First-principles data

crystal	case	theory	mean Z* of Tb [e]	mean Z* of Hf [e]	mean Z* of Zr [e]	mean Z* of O [e]
Tb-doped, O-deficient tetragonal Hf0.5Zr0.5O2 (P42/nmc) with Tb on 6.25% of cation sites and compensating vacancies on 1.56% of O sites	zero external stress, random alloy modelled by one Hf15Zr15Tb2O63 SQS	r2SCAN+rVV10	4.03	5.28	5.40	-2.67